DFT results

* atomic P on the Ni/Si-terminated NiSi(010) surface, axes b < a < c, 1.7 P atoms/nm², most stable site: BEEF-vdW on rescaled rev-vdW-DF2 geometries (remark: the same calculation in rev-vdW-DF2 missed its lab check on pure metals) adsorption energy (P taken from gaseous PH3 minus 3/2 H2, negative if exothermic) -1.35 eV
* clean Si(001)-2×1 whose outermost atomic layer is As, reaction P2(g) → P2* (adsorption of a growth species), surface cell area 2.36 nm²: ωB97M-V//r2SCAN+rVV10 (remark: not checked against measurements) adsorption energy (negative if bound) -0.29 eV
* one HCl molecule on free-standing pristine hexagonal bilayer SiO2: rev-vdW-DF2 on r2SCAN+rVV10 geometries (remark: r2SCAN+rVV10 missed its lab check on the few such cases measured) adsorption energy (in its physisorption well, negative if bound) -0.181 eV, energy relative to the free gas (in its well within the opening) 0.082 eV
* atomic C on the stepped Ir(211) surface, 1.4 carbon atoms per square nanometre, energetically most favourable site: rev-vdW-DF2 (remark: this method missed its lab check on pure metals) adsorption energy (C taken from gaseous CH4 minus 2 H2, negative if exothermic) 1.22 eV
* AlCl3 adsorbed on GaN(10-10), with one F on each top Ga and one H on each top N, coverage 1.01 per nm², intact: r2SCAN+rVV10 (remark: not checked against measurements; at best metastable, as a reacted form is lower in r2SCAN+rVV10) adsorption energy (against half a free Al2Cl6 molecule) -0.96 eV
* AlMe2Cl adsorbed on TiN(111), with a full layer of F in the places of the next N, intact molecule, surface coverage 1.08 nm^-2: vdW-DF2 (remark: not checked against measurements; an idealized termination) adsorption energy (against half a free [AlMe2Cl]2 molecule) 0.03 eV
* AlMe2Cl adsorbed on bare anatase TiO2(101), intact molecule, surface coverage 0.86 nm^-2: RPBE-D3//r2SCAN+rVV10 (remark: not checked against measurements) adsorption energy (against half a free [AlMe2Cl]2 molecule) -1.23 eV
* one N2 molecule on free-standing pristine monolayer 1H-MoS2: r2SCAN+rVV10 (remark: r2SCAN+rVV10 missed its lab check on the few such cases measured) adsorption energy (in its physisorption well, negative if bound) -0.091 eV
* bare germanium (001) wafer surface, 2×1 reconstructed, reaction GaCH3(g) → GaCH3* (adsorption of a growth species), surface cell area 2.56 nm²: RPBE//r2SCAN+rVV10 (remark: not checked against measurements) adsorption energy (negative if bound) -1.26 eV
* AlMe2Cl adsorbed on fluorinated wurtzite ZnO(0001), with 5.6 bridging F per nm², intact molecule, surface coverage 0.92 nm^-2: RPBE-D3//r2SCAN+rVV10 (remark: not checked against measurements; the slab has an unscreened polarization field; at best metastable, as a reacted form is lower in r2SCAN+rVV10; a bond of the surface opens) adsorption energy (against half a free [AlMe2Cl]2 molecule) -1.64 eV
* AlMe3 adsorbed on bare β-Mo2N(001), intact molecule, surface coverage 0.69 nm^-2: r2SCAN+rVV10 (remark: this method missed its lab check; the surface is metastable, as it has a lower form) adsorption energy (against half a free Al2Me6 molecule) -2.09 eV
* AlMe3 adsorbed on bare InP(110), coverage 0.68 per nm², intact: ωB97M-V//r2SCAN+rVV10 (remark: the same calculation in r2SCAN+rVV10 missed its lab check) adsorption energy (against half a free Al2Me6 molecule) -0.90 eV
* BH$_{3}$/Si(100)-p(2×2), clean surface with buckled dimers, intact molecule, surface coverage 0.85 nm^-2: rev-vdW-DF2//r2SCAN+rVV10 (remark: the same calculation in r2SCAN+rVV10 missed its lab check; partly dissociated, with a bond stretched by over 18%) adsorption energy (against half a free B2H6 molecule) -0.93 eV
* AlMe3 adsorbed on bare GaAs(110), intact molecule, surface coverage 0.74 nm^-2: rev-vdW-DF2//r2SCAN+rVV10 (remark: the same calculation in r2SCAN+rVV10 missed its lab check) adsorption energy (against half a free Al2Me6 molecule) -0.50 eV
* single Xe atom on freestanding graphene with a pore formed by removing one C₆ ring and replacing the 6 edge atoms with O: rev-vdW-DF2 on r2SCAN+rVV10 geometries (remark: r2SCAN+rVV10 missed its lab check on the few such cases measured) adsorption energy (in its physisorption well, negative if bound) -0.172 eV
* AlCl3 adsorbed on fluorinated MgO(111), with 13.1 bridging F per nm², intact molecule, surface coverage 1.09 nm^-2: ωB97M-V//r2SCAN+rVV10 (remark: not checked against measurements) adsorption energy (against half a free Al2Cl6 molecule) 0.06 eV